DFT results

At the r²SCAN+rVV10 level, a neutral Si antisite on the Co site in Co₂AlSi (cobalt aluminum silicide) (space group Fm3̄m, cubic) (32-atom host supercell) shows a density of electronic states g(E) within roughly 0.4 eV on either side of the Fermi level of 0.207 states/eV per atom, a spin polarization near E_F of 42.63 %, a total magnetization of the cell of 9.832 Bohr magnetons and a largest on-site spin moment of 0.796 Bohr magnetons.